{"compound": "CuO4Y2", "space_group": "I4/mmm", "method": "DFT-PBEsol", "heat of formation [eV atom⁻¹]": -2.81}